DFT results

At the optB86b-vdW level, Ni6RuZn (P4/mmm) shows a density of states within about 0.4 eV of the Fermi level of 1.407 states/eV per atom.
At the r²SCAN level, Ir9Mn2Rh (P4/mmm) shows a lattice constant a of 3.818 Å and a lattice constant c of 11.50 Å.